Computed values

## [MoCl(OH)(H₂O)₄]⁺ in aqueous solution, octahedral, quartet
ωB97M-V/SMD//B3LYP-D4 with 12 explicit outer waters results
total intrinsic atomic orbital charge on the outer waters: 0.39 e

## outward H diffusion at stepped Mo(321), the most weakly bound atom of an adsorbed layer of 14.4 H atoms/nm² (8 per cell), with the others left on the surface, from its most stable site up to 2.15 Å deep to that on the surface
RPBE on rescaled rev-vdW-DF2 geometries results
remark: not checked against measurements
overall barrier (without zero-point energy): 0.00 eV

## a free-standing (111) film of 5 cation layers cut from polar orthorhombic (Pca21) ZrO2, polar axis c, with 2 H2O taken up on each face per 46 Å² cell
r²SCAN+rVV10 results
remark: not checked against measurements; includes the effect of the field from its faces' net charge; it may have no barrier to the lower form; only metastable
excess stress per face along the cell's 7.17 Å edge (positive if tensile): 0.33 N/m
excess stress per face perpendicular to the cell's 7.17 Å edge (positive if tensile): 0.59 N/m
magnitude of the shear excess stress per face along the cell's 7.17 Å edge: 0.51 N/m

## amorphous In-Zn mixed oxide with a molar In-to-Zn ratio of 2:1, In atom (bonded to 6 O at 2.09 to 2.50 Å), defect-free, quenched sample 1
HSE06 on r²SCAN geometries results
remark: such values missed their lab check, which had only other elements; a learned potential made the glass
quadrupole coupling C_Q of ¹¹⁵In: -275 MHz

## gas-phase dipolar dissociation ZnCl(OSiH₃) + e⁻ → ZnCl⁻ + SiH₃O⁺ (rearranged) + e⁻
B2GP-PLYP-D3(BJ)//ωB97X-D3(BJ) results
remark: not checked against measurements
thermochemical threshold energy at 0 K: 8.45 eV

## non-crystalline Ga₂O₃, O atom (bonded to 2 Ga at 1.78 Å), defect-free, quenched sample 2
HSE06 on r²SCAN geometries results
remark: such values missed their lab check; a learned potential made the glass
quadrupole coupling C_Q of ¹⁷O: 5.02 MHz

## reaction (1/2) Nb₂I₁₀(cr) → NbI₅(g), molecular crystal, space group P-1, 1 formula unit per primitive cell
rev-vdW-DF2 results
remark: this method missed its lab check on differences between like compounds
change in zero-point energy on sublimation: -1.2 kJ/mol

## gaseous MoOCl, name: chlorooxomolybdenum
ωB97X-D3(BJ) results
Mo-O distance: 1.661 Å
Mo-Cl distance: 2.284 Å
Cl-Mo-O angle: 136 degrees

## CdF₂(111) slab, reaction Cd(CH3)* + F* → Cd vacancy + CdF(CH3)(g) at a top Cd atom (originally bonded to 7 F), 1.50 nm² cell
rev-vdW-DF2//r²SCAN+rVV10 results
remark: not checked against measurements; a state may be metastable
desorption energy of the etch product: 2.27 eV

## cubic boron phosphide (BP) in F4̄3m, Ge substituting for B at the (111) coherent twin boundary, a rotation twin, charge +1, relative to its site in the bulk on the polar fault's lower-energy side
HSE06 on r²SCAN geometries (VASP) results
remark: not checked against measurements; uncertain by about 0.005 eV from the potential step across the fault
site energy (1.0 Å from the fault's middle towards the anion face, in hexagonal stacking): -0.080 eV
site energy (1.6 Å from the fault's middle towards the cation face, in cubic stacking): 0.013 eV

## amorphous 1:1:4 indium-gallium-zinc oxide, O atom (bonded to 1 In, 1 Ga and 2 Zn; 2.82 Å from the defect) at an O vacancy (charge +2; the missing O was bonded to 1 In, 1 Ga and 1 Zn; nearest metals In at 2.2 Å, Zn at 2.3 Å, Ga at 2.8 Å, Zn at 3.1 Å and Zn at 3.4 Å)
LAK on r²SCAN geometries results
remark: such values missed their lab check; a learned potential made the glass
quadrupole coupling C_Q of ¹⁷O: 3.07 MHz

## Mo(CO)6 adsorbed on bare RuAl(110), coverage 1.00 per nm², intact
r²SCAN+rVV10 results
remark: at best metastable, as a reacted form is lower in r2SCAN+rVV10
net Bader charge on the adsorbate: -2.11 e
work function change on adsorption: 0.54 eV

## the gas-phase ion-pair formation e⁻ + CH3CHF → C2H3F⁺ + H⁻ + e⁻, parent molecule: 1-fluoroethyl radical
PBE0-D3(BJ)//ωB97X-D3(BJ) results
remark: not checked against measurements
thermochemical threshold energy at 0 K: 11.12 eV

## isolated neutral Sc–Sb diatomic system, lowest electronic state found, spin-unrestricted
scalar-relativistic Hartree-Fock results
remark: unlike r2SCAN's
net number of unpaired spins (0.4 Å apart): 2
net number of unpaired spins (0.5 Å apart): 4
net number of unpaired spins (1.6 Å apart): 2
net number of unpaired spins (1.8 Å apart): 2
net number of unpaired spins (2 Å apart): 2

## tetragonal molybdenum disilicide (MoSi₂) in I4/mmm, molybdenum atoms randomly occupying silicon lattice sites, 5.8 per 100 lattice sites, or 9% of the Si sites, atoms at rest, averaged over directions
LDA + Kubo-Greenwood on PBEsol geometries results
remark: not checked against measurements; the true value may be far higher, owing to localization; the host has few or slow carriers, so it may be off severalfold; run without spin, though such a defect may be magnetic
residual resistivity: 388 μΩ cm
residual resistivity per defect concentration: 67 μΩ cm per % of sites

## bare Cu(111), MoF6 adsorbed, 0.88 nm² cell, gas at 10 Pa
transition-state theory on optB88-vdW//r²SCAN+rVV10 results
remark: not checked against measurements
log10 of the equilibrium fractional coverage by the intact molecule, ignoring reactions (250 °C): -2.1